Calculated properties

r²SCAN+rVV10 predicts that Ca₂Ni₃ (P3̄m1, #164) has a volume of 21.9 Å³ per atom. HSE06 gives Cu2Se (P-1) a calculated band gap of 0.42 eV. Experimentally, Cu2Se (phase not stated) has a band gap of 1.2 eV (possibly direct). HSE06+D3 predicts that aluminum monotelluride (AlTe) (C2/m, #12) has a calculated band gap of 1.84 eV. r²SCAN+rVV10 gives KCa₁₅Sb₈ (P4mm, #99) a net magnetic moment of 0.04 μB per atom. r2SCAN gives the (012̄) Zn₂Sn₃Ta₂O₁₃ surface (P1̄, #2) a surface energy of 1.40 J/m². r²SCAN+rVV10 predicts that Sr₂Hf₃Zn₇ (P3m1, #156) has a volume of 22.1 Å³ per atom. r2SCAN gives the (101̄1) Nb₅WOs₂ surface (P3₁21, #152) a surface energy of 2.94 J/m². r2SCAN predicts that the (07-72) surface of Ti7WRu6 (R-3) has a work function of 3.84 eV. r2SCAN gives Ti₁₁Mo₅N₁₅ (I4mm, #107) a volume of 9.8 Å³ per atom. r2SCAN predicts that the (10-10) surface of Ir3CuGa6 (P3m1) has a surface energy of 1.21 J/m². r²SCAN+U gives Cu₂MoO₄ (Cmc2₁, #36) a net magnetic moment of 0.00 μB per atom. r2SCAN predicts that HfIr₅Ga₂ (P4/mmm, #123) has a volume of 14.6 Å³ per atom.